First-principles data

At the DFT (PBE) level, rhombohedral EuMo6S8 shows a net spin moment of 0.43 μB/atom.
At the r2SCAN meta-GGA level, Ti2VAu intermetallic [Fm-3m] shows a net spin moment of 0.33 μB/atom.
According to r2SCAN+rVV10, Cs2Nb3Tc3S6 (cesium niobium technetium sulfide) [P-6] has a net spin moment of 0.00 μB/atom.
At the r2SCAN meta-GGA level, Zr2TlC [P63/mmc] shows a net spin moment of 0.00 μB/atom.
According to r2SCAN+U, F5MnOSr2 [C2/m] (remark: the magnetic order is undecided) has a net spin moment of 0.44 μB/atom.
At the r2SCAN+rVV10 level, Bi2TeSe [P3m1] shows a net spin moment of 0.00 μB/atom.
According to r2SCAN meta-GGA, AsLiMn2S [P4/nmm] has a net spin moment of 0.00 μB/atom.
At the HSE06 hybrid DFT level, Lu2ZnZrO6 (lutetium zinc zirconium oxide) [P21/c] shows a net spin moment of 0.00 μB/atom.